{"formula": "monoclinic zirconium oxide", "case": "Zr self-interstitial (Zr_i), overall spin moment 0 μB when the defect charge is +2, 1 μB when it is +1", "xc": "DFT-HSE06", "remark": "a lower electronic state was found; such values missed their lab check", "emission bandwidth at 0 K for electron capture by a center of charge +2 [eV]": 0.45}
{"formula": "Si3N4 on the polar faces of Al0.25Ga0.75N", "case": "N atom (bonded to 2 Si at 1.70 to 1.73 Å and 1 Ga at 1.86 Å; 2.9 Å from the defect's centre; 1.1 Å into the amorphous Si3N4 from the interface at the metal face (0001) of Al0.25Ga0.75N) at an N dangling bond (backed by two Si and one Al) with Se in place of the N (charge 0; 1.4 Å into the amorphous Si3N4 from the interface at the metal face (0001) of Al0.25Ga0.75N) in a stack", "xc": "PBEsol ΔSCF on HSE06 geometries", "remark": "atoms' shifts narrowly missed their lab check; one small model of the interface", "N 1s binding energy shift with respect to the same atom without the defect [eV]": -0.13, "initial-state component of the N 1s CLS vs. the same atom in the defect-free cell [eV]": -0.16, "screening part of the defect-induced N 1s core-level shift (same atom, with vs. without the defect) [eV]": 0.03}
{"formula": "Mo3Al", "sg": "Pm-3n, no. 223", "case": "freestanding 1.42 nm (100) film, 11-layer slab, Al/Mo-terminated on both sides", "xc": "PBEsol + non-self-consistent spin-orbit coupling on rescaled r2SCAN geometries", "density of states at the Fermi level [states/(eV atom)]": 0.589}
{"formula": "α-cristobalite SiO2(101) slab bearing 4.9 single silanols (≡Si-OH) per square nanometer of surface", "case": "gain peak (mostly the antisymmetric C-H stretch of CH3 bonded to Al) in the infrared difference spectrum (after less before, reacting groups only, field normal to the surface, 20 cm-1 line width) of the step O-SiMe3* + Al2Me6 → O-Al2Me5* + SiMe4 (earlier: SiMe3(NMe2) binds at O-H and loses NMe2 as HNMe2), lateral cell size 1.6 nm²", "xc": "r2SCAN+rVV10", "remark": "such values missed their lab check in r2SCAN+rVV10; the product may have lower forms", "harmonic normal-mode frequency [1/cm]": 3076}